Calculated properties

[HSE06] Aurivillius-phase SrBi2Ta2O9 (space group Cmc21), Mn on Bi's site: shortest Mn–O bond length, q = 0 = 1.87 angstrom, Mn dopant offset from the lattice site at q = 0 = 1.26 angstrom, shortest Mn–O bond length, q = -1 = 2.08 angstrom, Mn dopant offset from the lattice site at q = -1 = 0.31 angstrom